Q: What does r2SCAN meta-GGA give for UAs$_2$ [Pnma] (+3.6% biaxial strain in the (100) plane)?
A: The magnetic moment per atom is 0.68 μ_B/atom.